First-principles data

A dilute Pt solute in MnFeCo2 (P4/mmm) was studied in DFT (r2SCAN), where its solution energy of Pt equals -0.87 eV, its solution energy of Pt at the solubility limit equals 0.35 eV and its misfit volume of Pt equals 8.2 Å3.
Within DFT (r2SCAN), a dilute Pt impurity in Mo4N3 (Imm2) is found to have a solution energy of Pt of 1.82 eV, a solution energy of Pt at the solubility limit of 2.52 eV and a misfit volume of Pt of 2.3 Å3.
A dilute Pt impurity in Co21Sn2B6 (Fm-3m) was studied in DFT (r2SCAN), where its solution energy of Pt equals -0.36 eV, its solution energy of Pt at the solubility limit equals 0.95 eV and its misfit volume of Pt equals -1.5 Å3.
A dilute Pt solute in Nb5B6 (Cmmm) was studied in DFT (r2SCAN), where its solution energy of Pt equals 1.42 eV, its solution energy of Pt at the solubility limit equals 2.10 eV and its misfit volume of Pt equals -1.4 Å3.